DFT results

(100)-oriented Si0.5Ge0.5 in the 2×1 dimer reconstruction with one chemisorbed H at every dimer atom, O atom (bonded to 2 Si of the surface) of reacted O3 (split into O (on Si) and O2 (on Ge and Si)), adsorbed at an areal density of 0.82/nm² | r2SCAN ΔSCF on r2SCAN+rVV10 geometries (remark: one random arrangement of the alloy; other products may be lower) | O 1s core ionization energy (relative to the vacuum level of the surface with no adsorbate, calibrated using one experimental peak): 535.98 eV
clean (110)-oriented RuAl surface, O atom (bonded to Mo, and to Al and Ru of the surface) of intact adsorbed MoO2Cl2, adsorbed at an areal density of 1.00/nm² | RPBE ΔSCF on r2SCAN+rVV10 geometries (remark: its lab check passed, but had no case like this; partly dissociated, with a bond stretched by over 18%; at best metastable, as a reacted form is lower) | O 1s core-level binding energy relative to EF (calibrated against one experimental peak): 530.18 eV
α-cristobalite SiO2 (101) with silanol number αOH = 4.9 nm⁻² (single silanols), O atom (in Cl3H2HfO3Ti; bonded to Ti and Hf) of the adsorbed product of the step Hf-O-H* + TiCl4 → Hf-O-TiCl3* + HCl (earlier: HfCl4 binds at O-H and loses Cl as HCl, then H2O replaces the grafted group's Cl with OH, releasing HCl (three times)), adsorbed at an areal density of 0.61/nm² | r2SCAN ΔSCF on r2SCAN+rVV10 geometries (remark: its lab check passed, but had no case like this; the product may have lower forms) | O 1s core ionization energy (relative to the vacuum level of the surface with no adsorbate, calibrated using one experimental peak): 536.56 eV | O 1s core-level shift with respect to the substrate line: -1.41 eV | O 1s BE shift from the substrate line (initial-state part only): -0.05 eV | final-state relaxation term in BE(O 1s) − BE(substrate O 1s): -1.36 eV
bare α-Al2O3(0001), O atom (bonded to H and C, and to Al of the surface; donating an H bond to O) of intact adsorbed acetylacetone (enol), coverage 0.73 per nm² | PBEsol ΔSCF on r2SCAN+rVV10 geometries (remark: at best metastable, as a reacted form is lower) | O 1s core ionization energy (relative to the vacuum level of the surface with no adsorbate, calibrated using one experimental peak): 540.16 eV | O 1s core-level shift with respect to the substrate line: 4.70 eV